First-principles data

Crystal; Case; Theory; Remark; Adsorption energy E_ads (negative = exothermic) [eV]
WCl₆ adsorbed on clean Si(100)-(2×2), primitive cell, buckled dimers; not dissociated, surface concentration 0.85E14 cm-2; ωB97M-V//r2SCAN+rVV10; "the same calculation in r2SCAN+rVV10 missed its lab check; partly dissociated, with a bond stretched by over 18%; at best metastable, as a reacted form is lower in r2SCAN+rVV10"; -4.62
SiH3(NEt2) adsorbed on amorphous SiO2 with 4.1 OH per nm²; coverage 0.69 per nm², intact; r2SCAN+rVV10; "this method missed its lab check; one small patch, and a learned potential made the glass; the surface is metastable, as it has a lower form"; -0.94
H₂O on the (001) face of fluorinated monoclinic HfO₂ with 7.6 bridging F/nm²; not dissociated, surface concentration 0.95E14 cm-2; rev-vdW-DF2//r2SCAN+rVV10; "not checked against measurements; one of several forms of this termination; the surface is metastable, as it has a lower form"; -1.19
ClF₃ on fluorinated α-Al₂O₃(0001), bridging F density 15.3 × 10¹⁴ cm⁻²; not dissociated, surface concentration 0.73E14 cm-2; r2SCAN+rVV10; not checked against measurements; -0.29